Computed values

DFT (r2SCAN) run on thallium perrhenate (TlReO4) (space group I41/amd) finished: calculated direct gap E_g^dir = 3.63 eV